Simulation summary

LaAuSb<sub>2</sub> (space group P4/nmm, tetragonal) | SCAN | v<sub>L</sub>: 3.47 km/s | shear wave velocity: 1.82 km/s | Debye temperature θ<sub>D</sub>: 204 K
MgCu<sub>2</sub> Laves phase | revTPSS | v<sub>L</sub>: 5.26 km/s | shear wave velocity: 2.74 km/s | Debye temperature θ<sub>D</sub>: 378 K [experiment: Debye temperature = 332 K (C15)]